DFT results

formula & space group & system & method & remark & result \\
\hline
a-In-Zn-O (cation ratio In:Zn = 2:1) & - & O atom (bonded to 2 In and 2 Zn at 2.00 to 2.19 Å), pristine, quenched model 5 & DFT-r2SCAN & such values missed their lab check; a learned potential made the glass & quadrupole coupling C_Q of ¹⁷O 2.62 MHz; field-gradient asymmetry η 0.45 \\
bare RuAl(110) & - & ordered monolayer of the alkyne C6H10 (R-C≡CH → RCC* + ½ H2, R = butyl) & r²SCAN+rVV10 on rev-vdW-DF2 geometries & this kind of calculation missed its lab check; r2SCAN+rVV10's magnetism here may be an artefact & packing density with the lowest energy per molecule (out of 3.19, 3.99 and 5.32) 3.99 molecules/nm² \\
dissociation of adsorbed Ta(NH$_2$)(HI)I$_4$ to adsorbed Ta(NH$_2$)I$_4$ and HI on N-terminated ε-TaN(10-11) & - & - & rev-vdW-DF2 & this method missed its lab check; further bonds break past the saddle & activation barrier from the adsorbed reactant 0.26 eV \\
a shorted capacitor of polar (Pca21) Hf0.5Zr0.5O2 (001) between Ti-ended TiN(111) electrodes & - & 8 cation planes thick, ordered alloy, rock-salt TiN strained to fit the film, abrupt single-domain model, polarization counted from cubic fluorite, polarized from bottom to top, with one added O atom between cation planes 6 and 7 from the bottom, one per 79 Å², neutral cell, planes counted from the interface that the polarization points away from & r²SCAN+rVV10 & not checked against measurements; the film became distorted at an interface & mean cation Bader charge in cation plane 1 2.19 e; mean cation Bader charge in cation plane 2 2.67 e; mean cation Bader charge in cation plane 3 2.67 e; mean cation Bader charge in cation plane 4 2.67 e; mean cation Bader charge in cation plane 5 2.67 e; mean cation Bader charge in cation plane 6 2.66 e \\
amorphous mixed oxide of indium, gallium and zinc in the atomic proportions 3:2:1 & - & Zn atom (neighbours O at 2.00, 2.05, 2.06 and 2.07 Å; H at 1.71 Å; nearest metal In at 3.08 Å; 1.71 Å from the defect) at an O vacancy with one H 2.9 Å away (charge -1; as H on metal; the missing O was bonded to 1 In, 1 Ga and 2 Zn; the metals nearest to the vacant site are Ga at 1.7 Å, In at 1.9 Å, Zn at 2.2 Å, Zn at 2.3 Å and In at 3.6 Å) & LAK ΔSCF on r²SCAN geometries & not checked against measurements; a learned potential made the glass; it may ionize in a larger cell; metals trap two of the electrons, and in HSE06 such forms are almost never as stable as charge +1; without the cell's charged background, about 0.2 eV higher per unit of positive charge & core-level Zn 2p binding-energy shift (relative to its element's mean in the defect-free film) -0.43 eV \\
Ti(N(CH3)2)2Cl2 adsorbed on Si-terminated C54-TiSi2(111) precovered with 7.3 CH3 per nm² & - & A = 1.36 nm² & r²SCAN+rVV10//rev-vdW-DF2 & the same calculation in rev-vdW-DF2 missed its lab check on clean surfaces; the surface itself rearranges; the layer rearranges into a lower form than its reference; an adsorbed state may be short-lived; the layer has a lower arrangement that the search missed; may include a further rebuilding of the surface; it binds differently on the clean surface & change in adsorption energy from the clean surface (positive if weaker) 1.39 eV \\
a-Ga-Zn-O (cation ratio Ga:Zn = 2:1) & - & Ga atom (bonded to 4 O; 3.97 Å from the defect) at an O vacancy with two H 3.4 and 5.8 Å away (charge +2; as one H on metal and a hydroxyl; the missing O was bonded to 2 Ga and 1 Zn; the metals nearest to the vacant site are Ga at 1.7 Å, Ga at 2.0 Å, Zn at 2.2 Å, Ga at 3.3 Å and Zn at 3.4 Å) & DFT-r2SCAN & not checked against measurements; a learned potential made the glass; includes a lasting rearrangement of the glass; without the cell's charged background, about 0.2 eV higher per unit of positive charge; with the core hole its sign may differ & initial-state Ga 1s binding-energy shift (relative to its element's mean in the defect-free film) 0.02 eV; initial-state Ga 1s binding-energy shift (relative to the same atom without the defect) 0.28 eV \\
clean (010) surface of β-Ga$_2$O$_3$ & - & O atom (bonded to Mo) of intact adsorbed MoO2Cl2, areal coverage of 0.73 per square nanometer & r²SCAN ΔSCF on r²SCAN+rVV10 geometries & its lab check passed, but had no case like this; the surface is metastable, as it has a lower form; at best metastable, as a reacted form is lower; less sure, as electrons probably drifted into a level that the hole pulls down & core-level O 1s binding energy (from the vacuum level of the adsorbate-free surface, calibrated to one measured line) 536.91 eV; core-level O 1s binding-energy shift (relative to the substrate's own line) 0.57 eV; final-state (screening) part of the O 1s shift (relative to the substrate's own line) -0.68 eV \\
TiO2 & P42/mnm & cleavage on the (001) plane, rutile-type structure, cut between atomic planes 1.48 Å apart, with Ti and O outermost on both sides & HSE06 on r²SCAN geometries & not checked against measurements; may depend on the slab's thickness & relaxed work of separation (both faces together, in the 1×1 cell) 3.07 J/m² \\
CoCp2 adsorbed on amorphous Al2O3 with 7.2 F per nm² & - & coverage 0.90 per nm², intact & r²SCAN+rVV10 & one small patch, and a learned potential made the glass; the surface is metastable, as it has a lower form & net Bader charge on the adsorbate 0.09 e; vacuum level shift on adsorption -1.42 eV; magnitude of the adsorbate's Hirshfeld spin moment 0.94 μB \\
amorphous In-Ga-Zn oxide (In:Ga:Zn = 2:3:1) & - & O atom (bonded to 2 Ga and 1 Zn; 3.60 Å from the defect) at interstitial H (charge -1; as H on metal; nearest metals Ga at 1.5 Å, Ga at 2.5 Å, Ga at 2.7 Å, In at 2.9 Å and In at 3.2 Å) & DFT-r2SCAN & such values missed their lab check; a learned potential made the glass; usually not the lowest form at this charge & quadrupole coupling C_Q of ¹⁷O 4.59 MHz; field-gradient asymmetry η 0.67 \\
short-circuited TiN(111)/Al$_{0.67}$Sc$_{0.33}$N(0001)/TiN(111) capacitor with a wurtzite film and Ti-terminated electrodes & - & 8 cation planes thick, ordered alloy with zigzag chains of the rarer cation, rock-salt TiN strained to fit the film, single domain, with 1/3 F added for each outermost cation at its top interface, polarized away from the top interface & RPBE on r²SCAN+rVV10 geometries & not checked against measurements; the electrode is strained by up to 5.6%; an interface reacted; a band edge is near the Fermi level in r2SCAN+rVV10, so carriers may spill into the film & shift of the top interface's electron barrier from the stoichiometric interface's -0.45 eV \\
cubic boron monoarsenide & F-43m & Sc$_\text{B}$, ground-state configuration in each charge state & DFT-r2SCAN & not checked against measurements & lowest principal value of the elastic dipole (positive if it expands the crystal) (charge 0) 1.1 eV; middle principal value of the elastic dipole (positive if it expands the crystal) (charge 0) 24.2 eV; highest principal value of the elastic dipole (positive if it expands the crystal) (charge 0) 24.2 eV \\
a-In-Ga-O (cation ratio In:Ga = 1:5) & - & O atom (of a hydroxyl; neighbours Ga at 1.84 Å (which has 4 O), Ga at 1.89 Å (5 O); H at 1.027 Å; 1.03 Å from the defect) at interstitial H (charge +1; as a hydroxyl; nearest metals Ga at 2.3 Å, Ga at 2.5 Å, In at 2.8 Å, Ga at 2.8 Å and In at 3.3 Å) & DFT-r2SCAN & not checked against measurements; a learned potential made the glass; includes a lasting rearrangement of the glass; without the cell's charged background, about 0.2 eV higher per unit of positive charge; with the core hole its sign may differ & initial-state O 1s binding-energy shift (relative to its element's mean in the defect-free film) 0.44 eV; initial-state O 1s binding-energy shift (relative to the same atom without the defect) -0.14 eV \\
amorphous solid Mo$_{48}$N$_{12}$O$_{40}$ & - & melt-and-quench method & r²SCAN on PBEsol geometries & a learned potential made the glass & density of states at the Fermi level 0.40 states/(eV atom) \\
HfZrO4 & Pc & Al on Hf's site next to Y on Zr's site, polar orthorhombic phase, Hf and Zr in alternate (001) planes, charge -1, spin 1/2, about C1 symmetry, nucleus: O with 2 Hf at 2.02 to 2.22 Å and 1 Zr at 2.18 Å, 2.59 Å from the atom with the most spin & PBEsol on HSE06 geometries & this charge is never the stable one & isotropic ¹⁷O hyperfine coupling a -10.6 MHz; axial ¹⁷O hyperfine coupling b (A∥ = a + 2b) -17.8 MHz; quadrupole coupling eQVzz/h of ¹⁷O 1.64 MHz; net spin on the atom (in its Voronoi cell) 0.113 electrons \\
wurtzite gallium mononitride & P6$_3$mc & F$_\text{i}$–P$_\text{N}$ center, charge +1, Cs symmetry, local vibrational mode: the 3rd highest of 4, an asymmetric Ga-P-Ga stretch, in a phonon gap & PBEsol at r²SCAN's lattice & its lab check passed, but had no case like this & harmonic wavenumber 458 cm-1 \\
[Ba(C$_3$H$_2$O$_4$)(H$_2$O)$_6$](aq) & - & dodecahedral, singlet, ligand bound by 2 carboxyl O; ligand, in any protonation state: malonate & B3LYP-D4/C-PCM with 12 explicit outer waters & - & mean bond length from Ba to the ligand's carboxyl O 2.777 Å; mean bond length from Ba to water 2.866 Å; number of hydrogen bonds donated to the outer waters 9; number of hydrogen bonds accepted from the outer waters 9 \\
reaction of adsorbed NH$_3$ with adsorbed O to give adsorbed NH$_2$ and adsorbed OH on Rh(111) pre-covered with 9.9 O atoms per nm² & - & A = 1.01 nm² & rev-vdW-DF2 & this method missed its lab check on clean surfaces' barriers; the layer rearranges into a higher form than its reference, and a lower one may exist; the search may have missed a lower arrangement of the layer & activation barrier from the separately adsorbed reactants 1.53 eV \\
HfSSe-on-HfSe$_2$ bilayer with the HfSSe layer ordered S-Hf-Se upward, in the intermediate stacking midway between AbC AbC and AbC BcA & - & stacking order: bottom → top, anions: uppercase, in-plane lattices: strained to match & rev-vdW-DF2 & not checked against measurements & electrostatic potential step (vacuum above minus below) -36.4 mV \\
rutile tin(IV) oxide & - & vanadium incorporated on the tin sublattice, total magnetic moment 1 μB for q = +2 and 0 μB for q = +1 & HISS & - & mass-weighted displacement ΔQ between the charge states (+2/+1) 3.98 amu^½ Å; largest displacement of an atom between the charge states (+2/+1) 0.28 Å \\
cubic AlIr & Pm-3m & randomly distributed N interstitials, 6.1 per 100 host lattice sites, initially placed at the site picked by a machine-learned interatomic potential, static ions, orientationally averaged & PBEsol + Kubo-Greenwood & not checked against measurements; spin-orbit coupling, which is left out, would probably raise it; the interstitials may not be on their most stable site; another site could change it twofold or more; many interstitials left their starting site & residual resistivity 118 μΩ cm; residual resistivity per defect concentration 19 μΩ cm per % of sites \\
zircon (ZrSiO$_4$) & - & H$_\text{i}$–La$_\text{Zr}$ center, charge +2, spin 1, about C1 symmetry, nucleus: O with 1 Si at 1.64 Å and 1 Zr at 2.09 Å, 6.8 Å from the atom with the most spin & r²SCAN on HSE06 geometries & the defect's images may have set the spin's place; in a test radical the isotropic part was over 25% off the all-electron value & isotropic ¹⁷O hyperfine coupling a -42.7 MHz; axial ¹⁷O hyperfine coupling b (A∥ = a + 2b) -38.7 MHz \\
V_N defect in the interface region of Si$_3$N$_4$ on Si(111) & - & at a depth of 5.4 Å in amorphous Si$_3$N$_4$ from interface 1, 3-fold coordinated by Si & DFT-HSE06 & one site in one model & net spin moment (charge state +1) 0.00 μB; shortest distance across the vacancy, Si-Si (charge state +1) 2.47 Å \\
H$_2$O$_2$-driven Ga–As bond oxidation involving H$_3$O⁺ in aqueous medium for a cluster mimicking GaAs (Ga(OH)$_2$(H$_2$O)-AsH$_2$) & - & 1 mol dm⁻³ preassociated etchant, 3 further water molecules treated explicitly, oxidation in more than one elementary step & ωB97M-V/C-PCM//B3LYP-D4 & this method missed its lab check; probably too high, as this functional overestimates saddles with a long O-O bond; includes the metal's uptake of water; the metal may hold too few waters & Gibbs energy of the second transition state relative to the separated reactants (Ga-O forms, As-O forms, Ga-As breaks, O-O breaks and 2 H transfers, 25 °C) 61.6 kJ/mol \\
reaction [WO(OH)3(H2O)2] + H4SiO4 ⇌ [WO(H3SiO4)(OH)2(H2O)2] + H2O in aqueous solution & - & ligand, in any protonation state: silicate & LC-ωPBE-D3(BJ)/SMD//B3LYP-D4 with no outer waters & not checked against measurements, and ωB97M-V/SMD's mean absolute error on binding constants is 9.3 log units & log10 of the equilibrium constant at 25 °C 2.1 \\
Al(CH$_3$)Cl$_2$ adsorbed on Al-terminated D023-ZrAl$_3$(110) & - & - & rev-vdW-DF2 & - & zero-point energy change on adsorption 0 eV; net Bader charge on the adsorbate -1.08 e; work function change on adsorption (one adsorbate per 1.47 nm²) 0.30 eV; highest harmonic wavenumber of the adsorbate 3002 cm-1 \\
amorphous Si$_2$N$_2$O with NH$_2$, OH and NH at 1.7, 3.4 and 3.4 per nm² respectively & - & recoil ejection of H from the surface, outward normal impulse on the hydrogen atom, bound to 1 surface oxygen atom and recessed 1.06 Å from the highest atom, 1.18 nm² simulation cell at 0 K & DFT-r2SCAN & a learned potential made the glass; on a coarse k-mesh that may miss the band edges & calculated band gap of the slab (before the kick) 4.48 eV \\
H$_2$O$_2$-induced Ge–Ge bond oxidation in a GeH$_2$(GeH$_3$)-GeH$_3$ cluster modeling elemental Ge under aqueous conditions & - & etchant 1 mol dm⁻³, 1 additional explicit solvent water, single-step oxidation & ωB97M-V/SMD//B3LYP-D4 & this method missed its lab check & electronic energy of the reactant complex relative to the separated reactants -21.2 kJ/mol; electronic energy of the transition state relative to the separated reactants (2 Ge-O bonds form, Ge-Ge breaks and O-O breaks) 132.7 kJ/mol; electronic energy of the product complex relative to the separated reactants -375.1 kJ/mol \\
tetragonal Al$_3$Ru$_2$ & I4/mmm & vacancy-mediated hafnium diffusion, Al-site substitutional–vacancy pair, vacancy also on the Al site & DFT-r2SCAN & this method missed its lab check; a lower, disordered structure isn't counted; an upper bound & activation energy of diffusion at a fixed vacancy concentration 1.50 eV \\
a-Ga-Zn-O (cation ratio Ga:Zn = 5:1) & - & O atom (bonded to 2 Ga and 2 Zn; to 2 Ga and 1 Zn without the defect; 2.39 Å from the defect) at interstitial H (charge -1; as H on metal; nearest metals Ga at 1.5 Å, Ga at 2.4 Å, Ga at 2.6 Å, Ga at 3.0 Å and Ga at 3.1 Å) & LAK on r²SCAN geometries & such values missed their lab check; a learned potential made the glass; usually not the lowest form at this charge & quadrupole coupling C_Q of ¹⁷O -3.80 MHz \\
AlN(10-10), with one NH2 on each top Al and one H on each top N & - & C atom (in C5H5Mg; bonded to H, 2 C and Mg; one of 3 alike) of the adsorbed product of the step N-H* + MgCp2 → N-Mg(C5H5)* + CpH, coverage 1.08 per nm² & PBEsol ΔSCF on r²SCAN+rVV10 geometries & not checked against measurements; the product may have lower forms & core-level C 1s binding-energy shift (relative to C bonded to H, 2 C and Mg in gaseous MgCp2) -1.53 eV \\